Crystal & Space group & System & Method & Remark & Result \\
\hline
Mo$_{5}$Se$_{9}$Te & Cm & two-dimensional crystal, thickness of 2 layers & r2SCAN+D3(BJ) & doubtful & ionisation energy 5.47 eV \\
In$_{6}$Al$_{2}$P$_{5}$Sb$_{3}$ & Pm & neutral In vacancy (V$_{In}$) (site 6 of 6), cell size N$_{atoms}$ = 32 & DFT-r2SCAN & doubtful: the moment doesn't fit the electron count, so bands are partly filled on this k-mesh & net spin magnetisation per cell 1.222 μ_B; largest on-site spin moment 0.336 μ_B \\
Ca$_{2}$Mg$_{3}$La & P4/mmm & (1 0 1)-oriented surface, 11.1 Å thick & DFT-r2SCAN & - & vacuum work function 3.05 eV \\
Ti$_{2}$PdSi$_{2}$ & C2/m & - & DFT-r2SCAN & - & a 9.916 angstrom; b-axis length 3.800 angstrom; lattice constant c 9.042 angstrom \\
ScNi9In2 & C2/m & Ga substituting for In, 1 in 6 & HSEsol & doubtful: the run may have ended in a false, metastable or unconverged electronic or spin state & density of states N(E) averaged over approximately E$_{F}$ ± 0.4 eV 0.323 states/eV per atom; spin polarization near E$_{F}$ -15.29 %; net spin magnetisation per cell 17.97 μ_B; largest on-site spin moment 0.874 μ_B \\
stannite-type Cu$_{2}$HgGeS$_{4}$ & - & Nb at the Hg position (Nb$_{Hg}$), 1/5 substitution & DFT-r2SCAN & - & ΔE$_{sub}$ -0.08 eV \\
In$_{2}$Ga$_{5}$AlP$_{8}$ & P3m1 & neutral In vacancy (V$_{In}$) (site 1 of 2), 48-atom supercell, referenced to the pure elements & PET-OMat-S (machine-learned potential) & - & E$_{f}$ 2.95 eV \\
Be7FeCu8 & Fd-3m & far pair & DFT (LDA) & - & density of states N(E) averaged over approximately E$_{F}$ ± 0.4 eV 0.412 states/eV per atom; spin polarization near E$_{F}$ -32.89 %; net spin magnetisation per cell 3.07 μ_B; largest on-site spin moment 1.622 μ_B \\
CrMn$_{5}$Fe$_{2}$ & I4/mmm & neutral Fe antisite on the Mn site (Fe$_{Mn}$) (next to 2 Cr, 4 Fe and 6 Mn), cell size N$_{atoms}$ = 32 & DFT-PBEsol & doubtful & density of states N(E) averaged over approximately E$_{F}$ ± 0.4 eV 1.178 states/eV per atom; spin polarization near E$_{F}$ -14.03 %; net spin magnetisation per cell 24.92 μ_B; largest on-site spin moment 1.937 μ_B \\
delafossite CuInO$_{2}$ & R$\bar{3}$m & - & r2SCANh & - & calculated width of the largest electronic gap close to E$_{F}$ 1.443 eV; calculated occupied-unoccupied gap 1.443 eV \\
CoPt2 & Cmcm & (001) surface, 3.8 Å film & DFT-PBEsol & - & net magnetization 0.99 μB per atom \\
Na3Sr2CaSb2Bi & Amm2 & (010) surface, 13.9 Å film & HISS & - & EA 1.99 eV \\
YAg7Al5 & C2 & neutral Ag-on-Al antisite (site 1 of 3), 26-atom cell, from the pure elements & MS0 & doubtful: it includes the strain energy of another functional's geometry & E$_{f}$ -0.12 eV \\
ZrNbVGe$_{6}$ & P2 & - & r2SCAN+SOC & - & density of states N(E) averaged over approximately E$_{F}$ ± 0.4 eV 0.332 states/eV per atom; E$_{mix}$ (ref. Zr$_{2}$VGe$_{6}$ and Nb$_{2}$VGe$_{6}$, both C222) -3.842 meV per atom \\
ZnGa$_{2}$SnN$_{4}$ & I$\bar{4}$ & neutral Zn antisite on the Sn site (Zn$_{Sn}$), 40-atom supercell, referenced to the pure elements & DFT-HSE06 & doubtful: it includes the strain energy of another functional's geometry & E$_{f}$ 3.88 eV \\
Zr$_{2}$Pd$_{3}$NiAl$_{2}$ & P3m1 & (11$\bar{2}$0)-oriented surface, 6.3 Å thick & SOGGA & doubtful: it includes the strain energy of another functional's geometry & specific surface energy 2.08 J/m2 \\